SevenNet-0 (machine-learned potential) predicts that tetragonal BiPtGd (P4_2/mmc, #131) has a Voigt–Reuss–Hill shear modulus of 20.85 GPa, an aggregate Young's modulus Y (VRH) of 58.12 GPa, an elastic stiffness constant C11 of 108.9 GPa, an elastic stiffness constant C12 of 88.84 GPa, an elastic stiffness constant C13 of 72.02 GPa and an elastic stiffness constant C33 of 139.0 GPa. PBE predicts that rhombohedral Ti2PdCoCa6O12 (R32, #155) (remark: doubtful: a missing or small moment may come from starting with too little spin, or none) has a total magnetic moment per atom of 0.2 Bohr magnetons per atom. r2SCAN predicts that orthorhombic V2HfO6 (C222, #21) has a total magnetic moment per atom of 0.2 Bohr magnetons per atom. r2SCAN+SOC gives Ba2ZrTiO6 (P4/mmm) (+2.4% biaxial strain in the (001) plane) an average volume per atom of 14 Å^3/atom. PBEsol gives orthorhombic Ga2BP3 (Imm2, #44) ((001) in-plane biaxial strain of +3%, no out-of-plane cell relaxation) a min. optical phonon freq. at Γ (imag. as negative) of 107.8 1/cm. PBE0@PBE gives orthorhombic MgSnCd2O4 (Pmm2, #25) ((001) biaxial strain, ε = -0.8%) a calculated minimum direct energy gap of 3.225 eV. PBEsol predicts that orthorhombic Ga3PAsSb (Imm2, #44) has a min. optical phonon freq. at Γ (imag. as negative) of 56.73 1/cm. PET-OMat-S (machine-learned potential) predicts that In (Fm-3m) has an elastic stiffness constant C11 of 26.83 GPa, an elastic stiffness constant C12 of 38.38 GPa and an elastic stiffness constant C44 of 21.05 GPa. r2SCAN gives rutile tungsten(IV) oxide (P4_2/mnm, #136) (remark: without LO-TO splitting) a highest optical phonon frequency at Γ of 730 1/cm. PET-OMat-S (machine-learned potential) predicts that rhombohedral GaScN2 (R-3m, #166) ((0001) biaxial strain, ε = -1%) has an average volume per atom of 11 Å^3/atom. PBE gives TmNiGe (Pnma) an average volume per atom of 17 Å^3/atom. PBEsol predicts that Mg4CdO5 (Immm) has an a of 3.040 Å, a cell length b of 4.359 Å, a unit-cell parameter c of 15.39 Å, a density ρ of 4.717 g/cm³, an average nearest-neighbor distance ⟨dNN⟩ of 2.102 Å and a shortest bond length from Mg to its first coordination sphere of 2.059 Å. r2SCAN predicts that orthorhombic AuLiS (Fddd, #70) has a calculated E_gap of 1.8 eV. PBE gives an atomically thin sheet of ZnPt3Se4 (remark: doubtful) a valence band maximum below the vacuum level of 5.5 eV. PBEsol gives TaWC (P3m1) a compression modulus of 301 GPa. CHGNet 0.3.0 (machine-learned potential) gives tetragonal ZnCdO2 (P4/mmm, #123) an average volume per atom of 12 Å^3/atom. r2SCAN predicts that GeSiO4 (Cmmm) has a density ρ of 5.332 g/cm³, an average nearest-neighbor distance ⟨dNN⟩ of 1.804 Å, an a of 6.047 Å, a cell length b of 6.112 Å, a unit-cell parameter c of 2.776 Å and an average distance from the Ge site to its 6 nearest neighbors of 1.876 Å. PBE+D3(BJ) predicts that hexagonal TiWS2Se2 (P-6m2, #187) has a density ρ of 6.596 g/cm³, an average nearest-neighbor distance ⟨dNN⟩ of 2.477 Å, an a of 3.270 Å, a unit-cell parameter c of 12.34 Å and an average distance from the Ti site to its 6 nearest neighbors of 2.520 Å. optB88-vdW gives monoclinic Zr3Hf2N5 (C2/m, #12) ((010) biaxial strain, ε = -1.2%) an electronic density of states near the Fermi level (within about 0.2 eV) of 0.312 states/eV per atom. LDA predicts that wurtzite aluminium antimonide ((10-10) biaxial strain, ε = -2.25%) has a min. optical phonon freq. at Γ (imag. as negative) of 41.61 1/cm. PBE gives TaNbO5 (P21/m) a calculated minimum direct energy gap of 2.771 eV. bond-order (force field) gives cubic gallium monoarsenide a compression modulus of 75 GPa. Measurements on GaAs (F-43m) find a bulk modulus of 75.5 GPa. PBEsol gives rhombohedral GaAuSeTe (R3m, #160) ((0001) biaxial strain, ε = -0.5%) (remark: doubtful) a d_max from Te to its first coordination shell of 2.887 Å. PBE predicts that TiSiO4 (Cmmm) has a min. optical phonon freq. at Γ (imag. as negative) of 23.05 1/cm. PBEsol predicts that orthorhombic Ni6PtPd (Pmm2, #25) (spins antiparallel between neighbouring (100) planes) has a total magnetic moment per atom of 0.0 Bohr magnetons per atom. LDA predicts that monoclinic Al2Ga3P4As (Cm, #8) has a hole effective mass mh* harmonically averaged over directions of 0.246 mₑ. LDA gives tetragonal AuCu3Cl4 (I4/mmm, #139) a calculated E_gap of 0.0 eV. PBE predicts that trigonal AlGaCu2O4 (P-3m1, #164) ((0001) biaxial strain, ε = +1%) has an a of 2.978 Å, a unit-cell parameter c of 11.44 Å, a density ρ of 5.441 g/cm³, an average nearest-neighbor distance ⟨dNN⟩ of 1.899 Å, a shortest bond length from Cu to its first coordination sphere of 1.870 Å and a d_max from Cu to its first coordination shell of 1.875 Å. PBE0@PBE gives monoclinic Li4Cl3Br (C2/m, #12) a calculated E_gap of 7.6 eV. LDA gives cubic iron diindium tetrasulfide (Fd-3m, #227) (ferromagnetic) (remark: doubtful: it includes the strain energy of another functional's geometry) a formation enthalpy of -0.6 eV atom⁻¹. r2SCAN predicts that an atomically thin sheet of In2SeS (biaxial in-plane strain ε = +1%) (remark: doubtful) has a valence band maximum below the vacuum level of 6.3 eV. PBE gives TiWN2 (R-3m) (on the lattice of TiNbN2) an electronic density of states near the Fermi level (within about 0.2 eV) of 0.565 states/eV per atom and an average Fermi velocity of 5.802 10⁵ m/s.